| Formula | Space group | Case | Theory | Surface energy per unit area [J m⁻²] |
|---|---|---|---|---|
| LuCuHfS4 | P4_122, #91 | (110) face, alternative termination | DFT-r2SCAN | 0.69 |
| Cu3Be3AlSiTe8 | P-4, #81 | (103) face | r2SCAN+rVV10 | 0.63 |
| Mg3Pt5B | P-62m | (20-21) surface | DFT-r2SCAN | 1.59 |
| Ca7Cd4Sb4Te5 | P-3m1, #164 | (01-16) face | r2SCAN+rVV10 | 0.65 |